DFT results

[r2SCAN] tetragonal potassium tetrafluoroaurate(III) (I4/mcm, No. 140): wavenumber of the most intense infrared band = 580 cm^-1, highest infrared intensity among the vibrational modes = 323 km/mol, total infrared absorption intensity = 812 km/mol, highest infrared-active longitudinal optical mode frequency = 631 cm^-1